Simulation summary

According to LAK ΔSCF on r2SCAN geometries, an O atom (neighbours Ga at 1.86 Å (which has 5 O), Ga at 1.92 Å (3 O), In at 2.21 Å (6 O); 2.36 Å from the defect) at an O vacancy with one H 2.9 Å away (charge -1; as H on metal; the missing O was bonded to 1 In and 2 Ga; the metals nearest to the vacant site are Ga at 1.4 Å, Ga at 1.6 Å, In at 2.2 Å, Ga at 2.8 Å and Ga at 3.5 Å) in amorphous 2:3:1 indium-gallium-zinc oxide (remark: not checked against measurements; a learned potential made the glass; metals trap two of the electrons, and in HSE06 such forms are almost never as stable as charge +1; without the cell's charged background, about 0.2 eV higher per unit of positive charge) has an O 1s core-level shift (CLS) from the mean O binding energy in the pristine film of -0.70 eV.
At the PBEsol (partly with r2SCAN force constants) + T-matrix level, the point defect Mo(C) in diamond (C) (neutral charge state, spin magnetic moment 2 μB) (remark: not checked against measurements; leaves out scattering by the defect's spin or reorientation; from a small supercell, whose images affect the defect strongly) shows a lowest phonon resonance frequency (sharp or broad resonance) in the scattering phase shifts of 5.1 THz.
At the rev-vdW-DF2 level, the band of the symmetric Si-C stretch of CH3 bonded to Si (mixed with the symmetric Si-O stretch of O bonded to two Si; one mode per cell) at the reacting site before the step O-SiMe3* + Al2Me6 → O-Al2Me5* + SiMe4 (earlier: SiMe3(NMe2) binds at O-H and loses NMe2 as HNMe2) on OH-terminated α-cristobalite SiO2(101) with 4.9 single Si-OH groups per nm² (cell covering 1.6 square nanometres) shows a d_avg of the bonds involved in the stretching mode of 1.871 Å.
At the ωB97M-V/SMD//B3LYP-D4 level, the breaking of the Si-N bond of the SiN_x model cluster Si(NHSiH3)3-NH2 by the H3PO4/H3O⁺ pair in water (associative route in 1 M pre-associated etchant with 3 extra explicit solvent waters) (remark: this method missed its lab check) shows a ΔE_elec of the reactant complex vs. separated reactants of -91.2 kJ mol⁻¹, a ΔE‡_el (separated reactants → TS1, Si-O bond formation) of -93.8 kJ mol⁻¹, an electronic energy of formation of the first intermediate (adduct) from the isolated reactants of -104.9 kJ mol⁻¹, an electronic energy of the second transition state (hydrogen transfer) with respect to the isolated reactants of -99.6 kJ mol⁻¹, an electronic energy of the second reaction intermediate (adduct) measured from the reactants at infinite separation of -142.6 kJ mol⁻¹ and a relative electronic energy of TS3 (Si-N scission, separated reactants set to zero) of -107.1 kJ mol⁻¹.
According to LAK on r2SCAN geometries, an In atom (bonded to 5 O; to 6 O without the defect; 3.45 Å from the defect) at an O vacancy holding one H (charge -1; as H on metal; the missing O was bonded to 2 In and 1 Ga; nearest metals Ga at 1.8 Å, In at 2.0 Å, In at 2.4 Å, In at 3.4 Å and In at 3.5 Å) in amorphous In-Ga oxide (In:Ga = 2:1) (remark: such values missed their lab check, which had only other elements; a learned potential made the glass; it may ionize in a larger cell; metals trap two of the electrons, and in HSE06 such forms are almost never as stable as charge +1; includes a lasting rearrangement of the glass) has a ¹¹⁵In C_Q of -162 MHz.
At the HSE level, Al on Ga's site next to Li on Ga's site in wurtzite GaN in P63mc (charge 0, spin 1, about C1 symmetry, nucleus: Ga with 4 N at 1.93 to 1.95 Å, 1.95 Å from the atom with the most spin, the lower in isotropic coupling's size of 2 such) shows a ⁶⁹Ga quadrupolar coupling constant CQ of 13.1 MHz, an asymmetry parameter of the electric-field-gradient (EFG) tensor of 0.20, a spin density integrated over the atom's Voronoi cell of -0.005 electrons, an integrated s spin density inside the atomic PAW sphere of -0.006 electrons, a p-orbital spin population in the atom's PAW sphere of -0.009 electrons and a Nd↑ − Nd↓ in the atom's PAW sphere of 0.009 electrons.
At the level of a mean-field microkinetic model on rev-vdW-DF2 (worse than guessing on published processes), the thermal ALD cycle MoF6 → purge → SiH2I2 → purge for Mo5Si3 on the Si-terminated (110) surface of Mo5Si3 (doses: 10 Pa for 2 s then 100 Pa for 10 s, with 5 s purges) (remark: this model missed its lab check; some by-products' volatility is assumed; saturation is unsure, as dense layers rebuild the surface; by-products leave only because the model's crowding weakens their binding; self-limited growth, off the film's composition) shows a net Mo deposition per ALD cycle at 200 °C of 0.23 atoms/nm² and a net Si deposition per ALD cycle at 200 °C of 0.47 atoms/nm².
According to HSE06 on r2SCAN geometries, an In atom (bonded to 5 O and 1 H; to 5 O without the defect; 2.26 Å from the defect) at an O vacancy holding one H (charge +1; as H on metal; the missing O was bonded to 1 In and 2 Ga; nearest metals Ga at 1.8 Å, In at 2.3 Å, Ga at 3.0 Å, Ga at 3.6 Å and Ga at 3.7 Å) in amorphous indium-gallium oxide (1:5 In:Ga) (remark: such values missed their lab check, which had only other elements; a learned potential made the glass; includes a lasting rearrangement of the glass) has a ¹¹⁵In C_Q of -316 MHz.
At the r2SCAN with a full core hole level, an O atom (of a hydroxyl; neighbours In at 2.17 Å (which has 5 O), In at 2.19 Å (6 O); H at 0.991 Å; 0.99 Å from the defect) at interstitial H (charge +1; as a hydroxyl; nearest metals In at 2.4 Å, In at 2.7 Å, In at 2.8 Å, In at 2.9 Å and In at 3.3 Å) in amorphous indium-zinc oxide (2:1 In:Zn) (1 eV broadening, energies calibrated against the measured ZnO peak) (remark: not checked against measurements; a learned potential made the glass) shows a cross section at the 1st of 2 maxima in the O K-edge NEXAFS spectrum of 1.05 Mb and an oxygen K-edge photoabsorption cross section at peak 2 of 2 of 1.05 Mb.
At the RPBE on r2SCAN geometries level, an Pt atom inserted into amorphous Ru50Zr50 (atom relaxed after insertion at the largest voids, unweighted mean over sites) (remark: the same calculation in r2SCAN missed its lab check; a learned potential made the glass; single hops understate the barrier to diffusion) shows a min Em (single hop) of 1.13 eV.
At the r2SCAN-D4//ωB97X-D3(BJ) level, an intermediate of the gas-phase ligand exchange RuHCl(CO)3 + AlH3 → RuH2(CO)3 + AlH2Cl (singlet, with both the old and the new bonds) (remark: not checked against measurements) shows a relative enthalpy at 298 K (vs. separated reactants) of -223.2 kJ mol⁻¹.
At the ωB97X-D3(BJ) level, the bimolecular gas-phase exchange RhF6 + Zn(C2H5)2 → Rh(C2H5)F5 + Zn(C2H5)F shows a length of the newly formed Zn–F bond in the second product of 1.76 Å, a MBO(Zn–F) for the new bond in the second product of 0.79 and a Hirshfeld charge on Zn in the second product of 0.56 e.
At the ωB97X-D3(BJ) level, the bimolecular gas-phase exchange RuCl2(CO)3 + Al(CH3)3 → Ru(CH3)Cl(CO)3 + Al(CH3)2Cl shows a ΔSr(T = 298 K, P = 1 bar) of 5.0 J/(mol K) and a ΔZPE of reaction of 5.3 kJ mol⁻¹.
According to r2SCAN+rVV10, SiMe4 adsorbed on amorphous Al2O3 with 7.2 F per nm² (0.90 intact molecules per nm²) (remark: one small patch, and a learned potential made the glass; the surface is metastable, as it has a lower form) has a d_min(C_ads-Al_surf) of 2.61 Å and a largest change in d(Si–C) from the free to the adsorbed molecule of 0.027 Å.
At the rev-vdW-DF2 level, aluminum–CH3CH(CH2)CH3 fragment on the Al/Ru-terminated RuAl(110) surface (remark: this method missed its lab check) shows a formation energy with Al(s), CH4(g) and H2(g) as reference states of 0.84 eV.
According to r2SCAN+rVV10, WF6 on the bare rhenium (0001) surface (coverage 0.95 per nm², reacted: split into WF5 (on Re) and F (on Re), 1 W-F bond opened) (remark: this method missed its lab check; other products may be lower) has a reactive adsorption energy E_ads vs. gas-phase adsorbate (more negative = stronger binding) of -1.80 eV.
According to r2SCAN+rVV10, a wurtzite Al0.67Sc0.33N(0001) film sandwiched between Ti-terminated TiN(111) electrodes under short-circuit conditions (8 cation planes thick, ordered alloy with zigzag chains of the rarer cation, rock-salt TiN strained to fit the film, single domain, with 1/3 O added for each outermost cation at its top interface, polarized away from the top interface) (remark: not checked against measurements; the electrode is strained by up to 5.6%; an interface reacted) has a strain normal to the interface at the film's mid-thickness, taking bulk with the same in-plane lattice as zero of 1.4 %.
According to r²SCAN, a Ga atom (bonded to 4 O; to 5 O without the defect; 3.63 Å from the defect) at interstitial H (charge +1; as a hydroxyl; nearest metals Ga at 2.2 Å, Ga at 2.4 Å, Ga at 2.5 Å, In at 2.9 Å and Ga at 3.3 Å) in amorphous indium-gallium oxide (1:2 In:Ga) (remark: not checked against measurements; a learned potential made the glass; without the cell's charged background, about 0.2 eV higher per unit of positive charge; with the core hole its sign may differ) has an initial-state Ga 1s core-level shift (CLS) from the mean Ga binding energy in the defect-free film of 0.29 eV and an initial-state ΔBE(Ga 1s) vs. the same atom without the defect of 0.11 eV.
At the HSE06 (partly with r2SCAN force constants) + T-matrix and Boltzmann transport level, the point defect Ta(Al) in AlN (q = +1, 1 unpaired spin, defect density 1e20 cm⁻³, without phonon-carrier scattering) (remark: the same calculation in r2SCAN missed its lab check on dopants that give free carriers; the defect's scattering is probably a little low; leaves out scattering by the defect's spin or reorientation; from a small supercell, whose images affect the defect strongly; the force constants are rough) shows a 300 K lattice thermal conductivity k⊥c of 98.9 W/mK and a lattice contribution to the thermal conductivity in the c direction at 300 K of 107 W/mK.
At the r²SCAN level, Al_Ga point defect close to the interface of amorphous Al2O3 on amorphous InGaZnO4 (1.1 Å deep in the a-InGaZnO4 layer measured from interface 1, bonded to 4 O) (remark: one site in one model; the glass itself may hold the carrier; the same calculation in HSE06 missed its lab check) shows a defect level (+1/0) above EV of a-InGaZnO4 of 0.17 eV.
At the r²SCAN level, an O atom (bonded to 1 Ga and 2 Zn; to 1 Ga and 3 Zn without the defect; 3.53 Å from the defect) at an O vacancy (charge 0; the missing O was bonded to 4 Zn; nearest metals Zn at 1.5 Å, Zn at 1.7 Å, Zn at 2.4 Å, Zn at 2.9 Å and Zn at 3.0 Å) in amorphous Ga-Zn oxide (Ga:Zn = 1:5) (remark: such values missed their lab check; a learned potential made the glass; includes a lasting rearrangement of the glass) shows a ¹⁷O C_Q of 4.71 MHz and an EFG tensor asymmetry of 0.53.
At the DD-PBE0 on HSE06 geometries level, W on Hf's site in HfO2 in Pca21 (charge 0, spin 1, about C1 symmetry, nucleus: Hf with 7 O at 2.03 to 2.27 Å, 3.39 Å from the atom with the most spin) (remark: hardly checked against measurements for such a metal; the electron may be partly the host's own; the isotropic part lacks core polarization) shows an isotropic hyperfine coupling constant of ¹⁷⁷Hf of 6.56 MHz and a ¹⁷⁷Hf dipolar HFC A_dip (A∥ = A_iso + 2A_dip) of 0.27 MHz.
According to PBE0-D3(BJ)/SMD//B3LYP-D4, the breaking of the Zr-O bond in a cluster model of ZrO2, Zr(OH)3-OZr(OH)3, on reaction with F⁻ in the aqueous phase (2 additional explicit waters, etchant concentration 1 mol/L, via initial coordination of the entering group to the metal) (remark: this method missed its lab check; the change with temperature is unreliable; the metal has fewer neighbors than in many solids, so may react far more easily than its film; the metal may hold too few waters; ωB97M-V's barriers on metals are below measured ones; forms with a further bridge, which can be much lower, were left out) has a decadic logarithm of the Eyring–Polanyi rate per bond in s⁻¹ at 80 °C with etchant at 1 mol dm⁻³ of 5.9.
According to DFT-LDA, monoclinic P21/c ZrO2 with 6.25% cation-site Lu doping and 1.56% of O sites vacant for charge compensation (on a (001) polar-phase template at 0% epitaxial strain, in its own energetically favored orientation, one Zr30Lu2O63 quasirandom configuration) (remark: not checked against measurements) has a total energy difference with respect to the Pca2_1 ferroelectric film of -29.6 meV per formula unit.